DFT results

- gas-phase ion-pair formation e⁻ + MgH(OEt) → MgH⁺ + OEt⁻ + e⁻: ωB97M-V//ωB97X-D3(BJ) (remark: not checked against measurements) thermodynamic energy threshold E_thr at 0 K 9.44 eV
- molybdenum (Mo) in Im-3m, free-standing (110) slab, 2.23 nm thick,, 10 monolayers, 300 K, transport along [1-1-1]: RPBE on rescaled r²SCAN geometries (remark: not checked against measurements) Sharvin conductance per unit width with E_F shifted by -0.2 eV 35.1 G₀/nm, Sharvin conductance per unit width with E_F shifted by -0.1 eV 35.3 G₀/nm, Sharvin conductance per unit width with E_F shifted by +0.1 eV 38.7 G₀/nm, Sharvin conductance per unit width with E_F shifted by +0.2 eV 42.3 G₀/nm
- Ru(0001) (clean surface), reaction Si(OH)(OtBu)3 → C12H27O4Si* + H* (by O-H scission; Si(OH)(OtBu)3 = tris(tert-butoxy)(hydroxy)silane), 1.01 nm² supercell, gas pressure 10 Pa: transition-state theory on rev-vdW-DF2//r²SCAN+rVV10 (remark: this method missed its lab check on sticking probabilities; crowded by its periodic images; with estimated vibrations) k_B T² d ln k/dT for the reaction from the adsorbed state at 250 °C 0.32 eV, log10 of the rate constant from the adsorbed state in s⁻¹ at 250 °C 9.0, log10 of the reverse rate constant in s⁻¹ at 250 °C 1.9, log10 of the fraction of impinging molecules that react at 250 °C 0.0
- ligand-exchange equilibrium [Pd(H2O)4]²⁺ + C2H7NO ⇌ [Pd(C2H7NO)(H2O)2]²⁺ + 2 H2O in water, ligand, in any protonation state: ethanolamine: ωB97M-V/SMD//B3LYP-D4 with 12 explicit outer waters plus a DLPNO-CCSD(T) correction found without them (remark: the same calculation in ωB97M-V/SMD missed its lab check; the method's mean absolute error on like measurements is 2.3 log units; a structure keeps a stray imaginary mode) decadic logarithm of the complexation constant at 25 °C 12.9
- abstraction reaction HfCl4 + H → HfCl3 + HCl in the gas phase: ωB97X-D3(BJ) q_Hf (Hirshfeld, product 1) 0.57 e, length of the newly formed H–Cl bond in the second product 1.28 Å, Mayer bond order of the second product's new hydrogen–chlorine bond 0.99
- amorphous InGaZnO4, O atom (neighbours Ga at 1.87 Å (which has 5 O), Ga at 1.91 Å (4 O), In at 2.19 Å (5 O), In at 2.38 Å (6 O)), defect-free quenched configuration #3: r²SCAN (remark: not checked against measurements; a learned potential made the glass) initial-state contribution to the O 1s binding energy shift from the average over O atoms in the defect-free film 0.60 eV
- cyclo[CH2CH2CH2CH2CH]* on Al/Co-terminated CoAl(110): r²SCAN+rVV10//rev-vdW-DF2 (remark: the same calculation in rev-vdW-DF2 missed its lab check; the slab's lower magnetic state isn't used) formation energy with CH4(g) and H2(g) as reference states 3.85 eV
- rhodium aluminide (RhAl) in Pm-3m, hydrogen trapped by the aluminum vacancy, H coordinated by 2 Rh and 1 Al: RPBE on rescaled r²SCAN geometries (remark: not checked against measurements) ZPE-uncorrected E_bind(H_i–vacancy) with attraction taken as positive 0.84 eV, H–vacancy binding energy (relative to interstitial H, positive for attraction, with r2SCAN ZPE correction) 0.84 eV
- H/Si0.5Ge0.5(100)-(2×1) with two H per dimer, one on each atom, surface Si atom (bonded to H, Si and Ge, and to N of the adsorbate; level with the adsorbate-free surface's top heavy atom) beside reacted Sn(NMe2)4 (split into C6H18N3Sn (on Ge) and C2H6N (on Si)), surface coverage 0.82 nm⁻²: HSE06 ΔSCF on r²SCAN+rVV10 geometries (remark: its lab check passed, but had no case like this; one random arrangement of the alloy; other products may be lower) Si 2p3/2 binding energy (referenced to the vacuum level of the adsorbate-free surface, calibrated to one measured line) 104.53 eV, binding energy offset of the silicon 2p3/2 photoemission peak from the substrate's own peak 0.53 eV
- gaseous NbCl4(NHMe), name: tetrachloro(methylamido)niobium: B2GP-PLYP-D3(BJ)//ωB97X-D3(BJ) (remark: not checked against measurements) IP_vert 10.03 eV, vertical electron affinity 2.30 eV, adiabatic electron affinity EA_ad 2.68 eV, vertical detachment energy (VDE) of the anion 2.89 eV
- gas-phase dissociative ionization e⁻ + RhCp(OH2) → Rh(OH2) + Cp⁺ + 2 e⁻: r²SCAN-D4//ωB97X-D3(BJ) (remark: not checked against measurements; a ground state's spin is unsure) thermodynamic energy threshold E_thr at 0 K 11.75 eV
- c-silicon, tellurium-vacancy complex (TeSi–VSi), ground-state configuration along the migration path: PBEsol (remark: the same calculation in r2SCAN missed its lab check) lowest eigenvalue of the elastic dipole tensor in charge state 0 (positive for lattice expansion) -7.3 eV, intermediate eigenvalue of the elastic dipole tensor in charge state 0 (positive for lattice expansion) -7.3 eV, largest eigenvalue of the defect force-dipole tensor at charge 0 (positive when the defect expands the lattice) -1.0 eV